First-principles data

rev-vdW-DF2 run on a 5-atom Cu cluster on Si(110), with one H on each top Si atom, lowest form found, unreacted with the surface (remark: the same calculation in r2SCAN+rVV10 missed its lab check; a larger cell may hold a lower, longer shape; rests on an intact structure that is metastable against reacting with the surface) finished: energy per atom to break the cluster up completely into isolated adatoms on the surface = 0.74 eV, single-atom removal energy, referenced to an isolated adatom on the surface = 0.67 eV, energy per atom relative to the bulk metal = 1.52 eV, average binding energy per atom of the supported cluster, free-atom reference (positive = bound) = 2.08 eV, fragmentation energy into adsorbed clusters of 3 and 2 atoms = 1.19 eV
RPBE run on 4-atom Ta cluster on TiN(111) terminated by a complete O layer at the positions of the next N layer, lowest total energy among the structures sampled, no cluster-surface reaction (remark: the same calculation in r2SCAN+rVV10 missed its lab check; a much lower form may have been missed; a larger cell may hold a lower, longer shape; rests on an intact structure that is metastable against reacting with the surface; an idealized termination) finished: energy per atom to break the cluster up completely into isolated adatoms on the surface = -0.23 eV, single-atom removal energy, referenced to an isolated adatom on the surface = 0.18 eV, energy per atom relative to the bulk metal = 2.43 eV, average binding energy per atom of the supported cluster, free-atom reference (positive = bound) = 5.05 eV, fragmentation energy into adsorbed clusters of 2 and 2 atoms = 2.84 eV